DFT results

With HSEsol, we obtain for a sheet of ZrSeHI (two layers, parallel, Se over Zr) (remark: doubtful) an E_vac − E_CBM of 2.41 eV.
With r²SCAN+rVV10, we obtain for an ultrathin sheet of PbAt2 (two layers, parallel, At over Pb) an E_vac − E_CBM of 3.81 eV.
With rev-vdW-DF2, we obtain for a sheet of GaSe (two layers, parallel, Se over a deeper Se) an E_vac − E_CBM of 4.45 eV.
Calculations on an ultrathin sheet of BSe (two layers, parallel, Se over Se) with HISS yield an E_vac − E_CBM of 2.66 eV.
With r²SCAN+D4, we obtain for an ultrathin sheet of LuOBr an E_vac − E_CBM of 3.20 eV.
Calculations on an ultrathin sheet of Po3Bi2 with TM yield an E_vac − E_CBM of 4.35 eV.
With rVV10, we obtain for an ultrathin sheet of CrSCl (two layers, parallel, Cl over Cl) (remark: doubtful) an E_vac − E_CBM of 5.44 eV.
With TASK, we obtain for an ultrathin sheet of NbS2H (two layers, parallel, S over H) an E_vac − E_CBM of 4.10 eV.